First-principles data

Formula, Symmetry, Functional, Result
C2H7NS, "Cc, monoclinic", r2SCAN+rVV10, conduction-band effective mass 1.50 m₀
Cr2Ni9Sb, "P4/mmm, tetragonal", DFT (r2SCAN), magnetic moment per atom 0.42 μB/atom
C20H12CuN2O4, "P21/c, monoclinic", r2SCAN+rVV10, Vzz(N) -5.56 ×10²¹ V/m²; N-site field-gradient asymmetry parameter 0.02; absolute value of eQV_zz/h at the nitrogen nucleus 2.75 MHz; max. NQR freq. (N) 2.07 MHz; Vzz(Cu) -5.29 ×10²¹ V/m²; Cu-site field-gradient asymmetry parameter 0.28
Zr4CrZn3, P4/mmm, DFT (r2SCAN), saturation magnetic polarisation Js 0.12 T; spin polarisation P(EF) -38 %